an adlayer of (CH3)3CN on Mo(321), 1.67 nm² cell by r²SCAN+rVV10//rev-vdW-DF2 (remark: not checked against measurements) → Ē_f per adsorbate (θ = 4.2 nm⁻², zero of energy: CH4(g), NH3(g), H2(g)) 1.45 eV
an adlayer of atomic Ti on Si-terminated C49-TiSi2(021) (axes a < c < b), 1.36 nm² cell by rev-vdW-DF2 (remark: not checked against measurements; the surface itself rearranges; lies above a mixture of thinner and denser layers in rev-vdW-DF2) → mean formation energy per adsorbate under Ti-rich conditions (μ_Ti of the bulk solid) at 7.4 nm⁻² -0.12 eV
CHC* adlayer on hexagonal MoSi2(10-11) (Si termination), periodic surface cell of 1.07 square nanometres by optB88-vdW//rev-vdW-DF2 (remark: not checked against measurements; the surface itself rearranges) → E_f per adsorbate at 8.4 nm⁻² (average, referenced to CH4(g) and H2(g)) 3.15 eV, E_f per adsorbate at 9.4 nm⁻² (average, referenced to CH4(g) and H2(g)) 3.28 eV, E_f per adsorbate at 12.2 nm⁻² (average, referenced to CH4(g) and H2(g)) 3.44 eV, E_f per adsorbate at 14.1 nm⁻² (average, referenced to CH4(g) and H2(g)) 3.72 eV